Computed values

Within ωB97X-D3(BJ), the reactant complex of the gas-phase oxidative addition Ru(Me-amd)2(CO) + HI → RuH(Me-amd)2I(CO) (singlet; Me-amd: N,N'-dimethylacetamidinate) is found to have a ΔS(298 K, 1 bar) relative to separated reactants of -142.5 J/(mol K) and a net Hirshfeld charge on the first reactant moiety of -0.17 e.
Within transition-state theory with Eckart tunneling on r2SCAN-D4//ωB97X-D3(BJ), the homogeneous gas-phase protolytic reaction between AlF2I and HI producing AlFI2 and HF (remark: the same calculation in ωB97M-V missed its lab check on rates) is found to have a log10 k_HPL at 100 °C (k in cm³/molecule/s) of -15.0, a log10 k_HPL at 200 °C (k in cm³/molecule/s) of -13.8, a log10 k_HPL at 300 °C (k in cm³/molecule/s) of -13.0 and a log10 k_HPL at 400 °C (k in cm³/molecule/s) of -12.6.
the gas-phase dissociative electron attachment e⁻ + Pt(CO)3(CNMe) → Pt(CO)3⁻ + CNMe (CNMe: methyl isocyanide) was studied in PBE0-D3(BJ)//ωB97X-D3(BJ) (remark: not checked against measurements), where its thermochemical threshold at 0 K equals -0.48 eV.
Within r²SCAN, an O atom (bonded to 1 In and 2 Ga; to 2 In and 2 Ga without the defect; 2.84 Å from the defect) at an O vacancy (charge +2; the missing O was bonded to 1 In and 2 Ga; nearest metals Ga at 2.1 Å, In at 2.2 Å, Ga at 2.6 Å, Ga at 2.8 Å and In at 3.6 Å) in amorphous In-Ga oxide (In:Ga = 2:1) (remark: not checked against measurements; a learned potential made the glass; includes a lasting rearrangement of the glass; without the cell's charged background, about 0.2 eV higher per unit of positive charge; with the core hole its sign may differ) is found to have an initial-state O 1s binding energy relative to the average for oxygen in the defect-free film of 0.23 eV and an initial-state chemical shift of the O 1s XPS binding energy from the same atom's defect-free value of -0.24 eV.
the gas-phase dissociation Co(iPr-amd)2⁺ → Co(iPr-amd)⁺ + iPr-amd (iPr-amd: N,N'-diisopropylacetamidinato) was studied in ωB97M-V//ωB97X-D3(BJ) (remark: not checked against measurements), where its energy of dissociation at 0 K equals 3.48 eV.
Within DD-r2SCAN + one-dimensional multiphonon theory with HSE06 coupling, gold on the titanium site in tetragonal SrTiO3 (total magnetic moment 1 μB for q = -2 and 0 μB for q = -3) (remark: one charge is never the lowest (negative U); one vibration describes it poorly; depends on the cell's size; may include a distortion of the host itself; such values missed their lab check badly, and real capture can be far faster) is found to have a direct multiphonon-emission cross section for conduction-band electron capture at 300 K, q = -2 of 1.9e-17 cm².
The reaction H2O → OH* + H* (dissociative adsorption) on adsorbate-free TiN(100) (1.16 nm² slab cell) was studied in r2SCAN+rVV10 (remark: its electronic state is in doubt), where its transition-state Bader charge of the reacting Ti atom equals 1.94 e, its transition-state Bader charge of the reacting N atom equals -1.79 e, its transition-state Bader charge of the reacting O atom equals -1.22 e and its transition-state Bader charge of the reacting H atom equals 0.53 e.
heavily iodine-doped SnO2 (P42/mnm) with 1.04% oxygen-site substitution (5.7×10²⁰ cm⁻³) (neutral dopant array, unrelaxed cell (undoped r2SCAN lattice), site symmetry m, SOC off) was studied in r²SCAN (remark: not checked against measurements; another form is close in energy, and other methods may prefer it), where its EF − E_CBM equals 0.885 eV.
Al,H-codoped polar orthorhombic Hf0.5Zr0.5O2 (Pca2₁) with Al on 6.25% of cation sites and H on 3.12% of anion sites (zero stress, one Hf15Zr15Al2O62H2 special quasirandom structure (SQS)) was studied in HSE06 (remark: not checked against measurements), where its a equals 5.261 Å, its lattice constant b equals 5.018 Å and its unit-cell dimension along the c axis equals 5.045 Å.
An O atom (bonded to 4 Zn; 3.62 Å from the defect) at interstitial H (charge -1; as H on metal; nearest metals Zn at 1.7 Å, Zn at 2.0 Å, In at 2.0 Å, In at 2.8 Å and Zn at 3.3 Å) in amorphous In-Zn oxide (In:Zn = 1:2) was studied in r²SCAN (remark: not checked against measurements; a learned potential made the glass; it may ionize in a larger cell; usually not the lowest form at this charge; without the cell's charged background, about 0.2 eV higher per unit of positive charge; with the core hole its sign may differ), where its initial-state O 1s binding energy relative to the average for oxygen in the defect-free film equals 0.15 eV and its initial-state chemical shift of the O 1s XPS binding energy from the same atom's defect-free value equals -0.04 eV.
An ordered monolayer of the thiol C18H38S (R-SH → RS* + ½ H2, R = octadecyl) on bare WC(0001), ending in W (3.9 molecules per nm², 2 per cell) was studied in r2SCAN+rVV10 on rev-vdW-DF2 geometries (remark: not checked against measurements), where its energy change per molecule on reaction of the gas with the uncoated surface (negative if energy is released) equals -4.23 eV and its work function Φ of the uncoated substrate equals 5.15 eV.
Within HSE06, an N atom (bonded to 3 Si at 1.76 to 1.86 Å; 5.2 Å from the defect's centre; 0.1 Å into the amorphous Si3N4 from the interface) at interstitial H (charge +1; 0.4 Å into the Si from the interface) in a stack of Si3N4 on (001)-oriented Si (remark: one small model of the interface) is found to have a net charge on N from ground-state IAO population analysis of -1.05 e.
Within r2SCAN on HSE06 geometries, yttrium on the lanthanum site adjacent to aluminum on the lanthanum site in hexagonal La2O3 (charge -1, spin 1/2, about Cs symmetry, nucleus: La with 7 O at 2.37 to 2.82 Å, 5.21 Å from the atom with the most spin) is found to have a local spin population from Voronoi analysis of 0.063 electrons.
The ligand transfer F* + SiCl(CH3)3 → Cl* + SiF(CH3)3, which hands Cl to a top Al atom (originally bonded to 5 F) on α-AlF3(01-12) at its fivefold site (1.92 nm² cell) was studied in r2SCAN+rVV10 (remark: not checked against measurements), where its E(most strongly bound state found) − E(separated reactants) equals -1.88 eV.
The sulfur recoil atom in WS2 (2H polytype, coordinated by 3 W, 150-atom supercell, T = 0 K, r2SCAN+rVV10 lattice parameters, recoil direction about 3° from [10-10] and 65° from the direction to a bonded neighbor, impact parameter 1.4 Å with the W atom 3.7 Å ahead, single trajectory at a recoil energy of 24.8 eV) was studied in r2SCAN molecular dynamics (remark: may be off, as a trajectory didn't conserve energy well), where its recoil atom kinetic energy after 442.53 fs equals 0.11 eV, its recoil atom kinetic energy after 664.55 fs equals 0.05 eV and its recoil atom kinetic energy after 994.27 fs equals 0.07 eV.
Within rev-vdW-DF2, the band of the Si-C stretch of CH2 bonded to C and Si (one mode per cell) at the reacting site after the step Si-H* + Si(nPr)Cl3 → Si-Si(nPr)Cl2* + HCl on H-terminated Si(100)-(2×1) (one H per dimer atom) (lateral cell size 1.2 nm²) (remark: the product may have lower forms) is found to have an average length of the stretching bonds of 1.873 Å.
the aqueous reaction of H2SO5 with GeH(GeH3)2-GeH3 (a model cluster for germanium) that oxidizes the Ge–Ge bond (extra explicit H2O: 3, etchant: 1 M and preassociated, oxidation: single-step) was studied in B3LYP-D4/C-PCM (remark: this method missed its lab check; B3LYP-D4 and ωB97M-V disagree, so the saddle may be misplaced; ωB97M-V's barriers for Ge and SiGe are far above those from measured etch rates), where its G(top) − G(bottom) at 25 °C for the two points that set the ωB97M-V barrier equals 109.0 kJ/mol.
An O atom (bonded to 3 Ga; 3.97 Å from the defect) (the higher in shift of 2 such) at interstitial H (charge -1; as a hydroxyl; nearest metals Ga at 2.4 Å, Ga at 2.6 Å, Ga at 2.6 Å, Ga at 2.7 Å and Ga at 2.8 Å) in Ga2O3 with an amorphous structure was studied in r²SCAN (remark: not checked against measurements; a learned potential made the glass; metals trap two of the electrons; includes a lasting rearrangement of the glass; without the cell's charged background, about 0.2 eV higher per unit of positive charge; with the core hole its sign may differ), where its initial-state O 1s binding energy relative to the average for oxygen in the defect-free film equals 0.95 eV and its initial-state chemical shift of the O 1s XPS binding energy from the same atom's defect-free value equals 0.45 eV.
Within r²SCAN, Si on Hf's site next to Si on Hf's site in HfSiO4 (space group I41/amd) (charge 0, atom: O with 1 Si at 1.60 Å and 1 Hf at 2.10 Å, 2.7 Å from the defect) is found to have an O Bader charge q (ground state) of -1.47 e and a Bader charge difference Δq of O (defective minus pristine crystal) of 0.01 e.
Within LAK on r2SCAN geometries, an O atom (bonded to 1 Ga and 1 Zn; to 1 In, 1 Ga and 1 Zn without the defect; 1.43 Å from the defect) at interstitial H (charge -1; as a hydroxyl; nearest metals Zn at 2.4 Å, Ga at 2.5 Å, In at 2.6 Å, Zn at 2.7 Å and Zn at 2.7 Å) in In-Ga-Zn oxide (amorphous, 1:4:1 metal atomic ratio) (remark: such values missed their lab check; a learned potential made the glass; it may ionize in a larger cell; metals trap two of the electrons, and in HSE06 such forms are almost never as stable as charge +1) is found to have a ¹⁷O C_Q of -5.68 MHz.
the aqueous cleavage of the B-O bond of B(OH)F-OSi(OH)3 (a cluster model of borosilicate glass) by F⁻ with NH4⁺ (extra explicit H2O: 3, etchant: 1 mol/L, preassociated, mechanism: associative) was studied in r2SCAN-D4/SMD//B3LYP-D4 (remark: this method missed its lab check), where its reactant-complex free energy at 25 °C, referenced to the free reactants equals 2.5 kJ/mol, its G_rel of the 1st intermediate (adduct, T = 25 °C, referenced to separated reactants) equals -31.5 kJ/mol, its ΔG of the second intermediate vs. separated reactants (adduct, 25 °C) equals 19.4 kJ/mol and its ΔG of the product complex vs. separated reactants (25 °C) equals -22.3 kJ/mol.
(CH3)3CNH2 adsorbed on the Mo(110) surface at an ethylbenzene precoverage of 1.7 nm⁻² (1.75 nm² cell, PhEt: ethylbenzene) was studied in r2SCAN+rVV10//rev-vdW-DF2 (remark: the same calculation in rev-vdW-DF2 missed its lab check on clean surfaces; the search may have missed a lower arrangement of the layer; the clean surface's cell may differ in width), where its change in adsorption energy relative to the clean surface (positive = weaker binding) equals 0.30 eV.
The ruthenium interstitial in 2H-AlN (defects of charge +2 at 1×10²⁰ cm⁻³, no scattering by free electrons or holes, mean over crystal directions) was studied in HSE06 (partly with r2SCAN force constants) + T-matrix and Boltzmann transport (remark: the same calculation in r2SCAN missed its lab check on dopants that give free carriers; the defect's scattering is probably a little low), where its lattice contribution to the thermal conductivity at 200 K equals 160 W/(m·K), its lattice contribution to the thermal conductivity at 400 K equals 95.6 W/(m·K) and its lattice contribution to the thermal conductivity at 600 K equals 71.3 W/(m·K).
Within binary-encounter-Bethe (BEB) theory on Hartree-Fock orbitals with an ωB97M-V threshold, gaseous La(NEtMe)2(OH) (name: bis(ethylmethylamido)(hydroxo)lanthanum) (remark: not checked against measurements) is found to have an electron-impact TICS at 50 eV of 26.6 Å², an electron-impact TICS at 70 eV of 28.3 Å², an electron-impact TICS at 100 eV of 27.7 Å², an electron-impact TICS at 200 eV of 22.1 Å², an electron-impact TICS at 500 eV of 13.0 Å² and an electron-impact TICS at 1000 eV of 7.89 Å².
Within PBE0-D3(BJ)/SMD//B3LYP-D4, silicon–hydrogen bond cleavage by the NH2O⁻ ion in water for silicon modeled as a Si(SiH3)2(OH)-H cluster (1 M etchant, 3 more waters treated explicitly, associative channel) (remark: this method missed its lab check) is found to have a reactant-complex free energy at 25 °C, referenced to the free reactants of -20.6 kJ/mol, a ΔG‡(TS1) vs. separated reactants (Si–O formation + H transfer, 25 °C) of 14.6 kJ/mol, a Gibbs energy of the addition intermediate at 25 °C measured from the isolated reactants of -5.8 kJ/mol, a G_TS2 − ΣG(isolated reactants) at 25 °C (cleavage of the Si–H bond accompanied by 2 H transfers) of 35.2 kJ/mol and a ΔG of the product complex vs. separated reactants (25 °C) of -75.9 kJ/mol.
Within r2SCAN on HSE06 geometries, tantalum on the tin site adjacent to gallium on the tin site in rutile SnO2 (charge +1, spin 1/2, about Cs symmetry, nucleus: Sn with 6 O at 2.05 to 2.09 Å, 4.73 Å from the atom with the most spin, mean of 2 alike) is found to have a local spin population from Voronoi analysis of 0.000 electrons.
Within rev-vdW-DF2//r2SCAN+rVV10, initially pristine α-MoO3(010) with HBr adsorbed at 3.1 nm⁻² (lateral cell area of 1.29 nm²) (remark: a rebuilt layer, which a real surface needn't reach; the slab may be too thin) is found to have a change in the vacuum level from the unmodified surface, with potentials aligned deep in the slab of -0.42 eV.
Within PBEsol ΔSCF on r2SCAN+rVV10 geometries, a C atom (in C2H2; bonded to H and C, and to C of the surface) of reacted C2H2 (turned into C3H5 (with CH3 from the slab, on Si)) on (101) surface of α-cristobalite SiO2 bearing 2.4 trimethylsiloxy and 2.4 OH groups per square nanometer (areal coverage of 0.61 per square nanometer) (remark: its lab check passed, but had no case like this; one of several forms of this termination; other products may be lower) is found to have a C 1s BE (vs. E_vac of the adsorbate-free surface, one-point calibration to experiment) of 289.28 eV.
Within rev-vdW-DF2, the reaction ScCp2Cl* + Si* → ScCp2* + SiCl* on Sc/Si-terminated ScSi(010) (axes c < a < b) (remark: this method puts whole depositions too far uphill; a bond is so stretched that an adsorbate may be little more than its pieces) is found to have a reaction energy with each species adsorbed separately of 1.07 eV.
Within r²SCAN, Mg on Ga's site next to interstitial F in wurtzite GaN (space group P63mc) (charge 0, Cs symmetry, local vibrational mode: the highest of 6, mainly a stretch of N-F) is found to have a fraction of the mode's kinetic energy localized on the defect's F atom of 0.55, a squared amplitude of the normalised mass-weighted eigenvector on one N atom at a distance of 1.50 Å from the defect F of 0.37, a fraction of the mode's kinetic energy localized on the defect's Mg atom of 0.02, a squared amplitude of the normalised mass-weighted eigenvector on one N atom at a distance of 2.02 Å from the defect Mg of 0.02 and an angle of the mode eigenvector to the crystallographic c axis at the defect's fluorine atom of 4 °.
A Ga atom (bonded to 5 O; 3.46 Å from the defect) at interstitial H (charge -1; as H on metal; nearest metals Zn at 1.6 Å, Ga at 1.9 Å, Ga at 2.9 Å, Ga at 2.9 Å and Ga at 3.0 Å) in amorphous ternary oxide containing gallium and zinc in a mole ratio of 2 to 1 was studied in r²SCAN (remark: not checked against measurements; a learned potential made the glass; usually not the lowest form at this charge; without the cell's charged background, about 0.2 eV higher per unit of positive charge; with the core hole its sign may differ), where its initial-state Ga 1s binding energy relative to the average for gallium in the defect-free film equals -0.52 eV and its initial-state chemical shift of the Ga 1s XPS binding energy from the same atom's defect-free value equals -0.16 eV.
the aqueous equilibrium [Zn(C6H5N3)(H2O)5]²⁺ + C6H5N3 ⇌ [Zn(C6H5N3)2(H2O)4]²⁺ + H2O (ligand, in any protonation state: benzotriazole) was studied in r2SCAN-D4/SMD//B3LYP-D4 with no outer waters (remark: the same calculation in ωB97M-V/SMD missed its lab check; the method's mean absolute error on like measurements is 10.1 log units), where its log₁₀ K_bind (25 °C) equals 0.8.